Calculated properties

tetragonal As₂BaZn₂(001) slab by r2SCAN+rVV10 -> surface energy γ 0.69 J/m^2
NiCu₂Be₃ intermetallic (P3̄m1), (112̄0)-oriented surface, no spin by r²SCAN -> surface energy γ 2.07 J/m^2
Sb₈Te(001) slab (C2/m) by r2SCAN+rVV10 -> surface energy γ 0.20 J/m^2
bismuth selenide Bi₁₀Se₃ (R3̄m), (0001)-oriented surface by r2SCAN+rVV10 -> surface energy γ 0.26 J/m^2